Calculated properties

formula  symmetry  functional  result
albite NaAlSi3O8  -  r2SCAN meta-GGA  hole effective mass along a direction 9° from [111] 3.0 mₑ; hole eff. mass (13° from c) 11 mₑ; hole effective mass along a direction 8° from [1−10] 25 mₑ
Rb8As2Te  No. 71  r2SCAN+rVV10  Rb 4p electron count per atom (filled states) 6.0; Rb 4p-band center vs. VBM (occupied states) -12.49 eV; As 4s electron count per atom (filled states) 1.8; As 4s-band center vs. VBM (occupied states) -8.40 eV; As 4p electron count per atom (filled states) 4.8; As 4p-band center vs. VBM (occupied states) -0.34 eV
Fe2Co4Ge2C  I4/mmm  r2SCAN meta-GGA  formation energy from the elements 0.0 eV per atom
Pd8AsS2  No. 12  r2SCAN meta-GGA  minimum Pd–S interatomic distance 2.31 Å; minimum Pd–As interatomic distance 2.52 Å
BaPd3Ge  No. 74  r2SCAN meta-GGA  plasma energy ħω_p 3.38 eV; rms Fermi velocity ⟨v_F²⟩^(1/2) 4.67 ×10⁵ m/s; ρ_0 × λ 21.7 ×10⁻¹⁶ Ω m²; lowest Drude plasma frequency 3.32 eV; plasma frequency along the direction where it is highest 3.48 eV; resistivity–mean free path product along the best axis 19.1 ×10⁻¹⁶ Ω m²
La3TeO7  No. 63  r2SCAN meta-GGA  density of states at the Fermi level 0.11 per eV per atom
Nb5Ga2Sb  I4/mcm  r2SCAN meta-GGA  minimum Ga–Ga interatomic distance 2.54 Å; minimum Nb–Ga interatomic distance 2.66 Å; minimum Nb–Sb interatomic distance 2.83 Å
Ba3Au4Al4  No. 63  r2SCAN meta-GGA  DOS at E_F with SOC 0.43 per eV per atom
SbI3Br2Cl6  No. 2  r2SCAN+rVV10  formation energy from the elements -0.5 eV per atom
Sc2MgHf  No. 160  r2SCAN meta-GGA  size of the spin moment per scandium atom with spin-orbit interaction included 0.27 μB
UPu2F8  No. 12  r2SCAN+U  net spin moment 1.3 μB per atom
Y3NiGa5  P-62m  r2SCAN meta-GGA  ε_2^inter(3 eV) 17; ε_2^inter(5 eV) 8.1